Within SevenNet-0 (machine-learned potential), Zr4O4Te3S in Cm (remark: doubtful: it includes the strain energy of another functional's geometry) is found to have a mixing enthalpy with respect to P63mc ZrOTe and P63mc ZrOS of 15.26 meV per atom.